DFT results

According to RPBE, Ga3PAs2 (space group P3m1) (+0.75% shear strain between [0001] and [1-100]) has a reciprocal of the direction-averaged inverse hole effective mass of 0.110 m_e. According to GGA-PBE, TiO2-II (-3% uniaxial deformation along [010], cell otherwise fixed) has a reciprocal of the direction-averaged inverse hole effective mass of 2.125 m_e, an energy difference ΔE with respect to the unstrained lattice of 9.404 meV/atom and a uniaxial tensile stress (negative in compression) of -9.345 GPa. Experimentally, unstrained TiO2 (anatase, I41/amd) has a hole mass of 0.8 m_e. According to rev-vdW-DF2, SnGe3Se2Te2 (space group Pm, monoclinic) (under biaxial strain of -1.5% in the (001) plane, other dimensions fixed) has an energy difference ΔE with respect to the unstrained lattice of 3.737 meV/atom and a ⟨σ_∥⟩ (tension positive) of -1.455 GPa. At the rigid-ion Morse (force field) level, Ba3Sn2O7 (space group I4/mmm) shows a C44 of 40.88 GPa. According to GGA-PBEsol, Ta4VC5 (space group R-3m, rhombohedral) has a ΔE_f of -0.6 eV/atom. According to PW91, OsSbSe (space group P2_1/c, monoclinic) has a computed direct band gap of 1.280 eV. At the GGA-PBE level, ScAlGa2N4 (space group R3m) (+1.6% biaxial strain in the (0001) plane, other dimensions held) (remark: without LO-TO splitting) shows an ω_max(Γ) of 663 cm^-1. According to GGA-PBE, MgCu2O4 (space group I4_1/a, tetragonal) (under 6 GPa pressure) has a conduction-band effective mass of 2.03 m_e.